* GaInSe2 (P63mc): HSE06@PBE theoretical smallest valence-to-conduction band gap at the same k-point 1.060 eV
* HfTi2CN2 (Imm2), Fe substitutional on Ti (FeTi) (site 2 of 2), on 1 of 10 sublattice sites: GGA-PBEsol DOS within ~0.4 eV of EF 0.357 states/eV per atom, degree of spin polarisation around EF -1.81 %, total spin moment ms of the cell 3.302 μ_B, max. atomic spin moment ms 2.759 μ_B
* lithium barium fluoride (LiBaF3) (Pm-3m), neutral interstitial F (F_i), 40-atom simulation cell: AM05 theoretical largest spacing between adjacent energy levels near the Fermi level 5.067 eV, theoretical gap between the highest occupied and lowest unoccupied levels 0.783 eV [experiment: undoped LiBaF3 (Pm-3m): band gap 9.8 eV]
* Al4SbAs3 (P-43m): GGA-PBE (remark: doubtful) mean electronic dielectric constant ε∞ 10.56
* (101) phi-In2Ag surface (I4/mcm), 13.4 Å thick: GGA-PBEsol (remark: doubtful) DOS within ~0.2 eV of EF 0.426 states/eV per atom
* hexagonal FeSe (P63/mmc), (10-10) surface, 6.6 Å film: CHGNet 0.3.0 (machine-learned potential) surface energy σ 0.36 J m⁻²
* Ga2SeS (P3m1), nanosheet, 4 layers thick: LDA theoretical band gap 1.13 eV
* Ge8S4TeSe3 (Cm): PET-MAD-S 1.6 (machine-learned potential) (remark: doubtful: it includes the strain energy of another functional's geometry) mixing enthalpy with respect to Pmn21 Ge2SSe and Pmn21 Ge2STe 5.234 meV atom⁻¹
* 1T-titanium diselenide, nanosheet, thickness 1 layer: LDA vacuum work function 5.56 eV
* Sn3S4Se2 (P-3m1), Nb substitutional on Sn (NbSn) (next to 6 S), on 1 of 12 sublattice sites: PBE+D3(BJ) substitution energy E_sub -1.01 eV
* AlGaP2 (R3m), neutral interstitial Ga (Ga_i), 28-atom cell, chemical potentials of the pure elements: SevenNet-0+D3(BJ) (machine-learned potential) formation enthalpy 2.04 eV
* Bi2Sb2S3Te3 (Cm): SevenNet-0+D3(BJ) (machine-learned potential) average volume per atom 28.1 Å3/atom
* GaSc5ZrTe2 (Amm2): PET-OMat-S (machine-learned potential) bulk modulus B 74 GPa
* B1 scandium mononitride, neutral interstitial C atom (C_i), 32-atom simulation cell: GGA-PBEsol maximum host-atom displacement 0.574 Å
* (010) TiHfN surface (Cmmm), 11.2 Å thick: rev-vdW-DF2 (remark: doubtful: it includes the strain energy of another functional's geometry) surface energy σ 2.92 J m⁻²
* copper aluminum telluride (CuAlTe2) (I-42d), (110) facet, 6.5 Å thick: GGA-PBE average nearest-neighbor distance ⟨dNN⟩ 2.584 Å, height difference between the highest and lowest nuclei in the film 4.971 Å, closest atom–atom distance 2.557 Å
* HfTiO4 (P21/m), (010) surface, 3.8 Å film: GGA-PBEsol surface energy σ 0.51 J m⁻²
* ZnLaCsTe3 (Cmcm), neutral Cs-site vacancy (VCs), 36-atom cell, chemical potentials of the pure elements: PET-OMat-S+D3(BJ) (machine-learned potential) formation enthalpy 3.03 eV
* MoGeSi (Pmn21): PBEsol+SOC DOS within ~0.4 eV of EF 0.132 states/eV per atom
* (001) NbNiO4 surface (P2/c), 5.0 Å thick: r2SCAN+rVV10 electron affinity 6.48 eV
* SrBaO2 (R-3m), Sc substitutional on Sr (ScSr), on 1 of 7 sublattice sites: LDA cell parameter a 3.665 Å, lattice parameter c 18.24 Å, average distance from the dopant site to its 6 nearest neighbors 2.220 Å, ΔV/V (per-atom volumes) -3.974 %
* (0001) CrSi2-type Sn2Hf surface, 5.1 Å thick: GGA-PBEsol vacuum work function 3.95 eV
* (100) t-zirconium oxide surface, 7.2 Å thick: GGA-PBE E_vac − E_VBM 5.85 eV
* GaAl5N6 (P31m): GGA-PBE calculated density 3.693 g/cc, average nearest-neighbor distance ⟨dNN⟩ 1.907 Å, cell parameter a 5.442 Å, lattice parameter c 5.062 Å, mean separation ⟨d⟩ between gallium and its 4 closest neighbors 1.970 Å, mean separation ⟨d⟩ between aluminum and its 4 closest neighbors 1.905 Å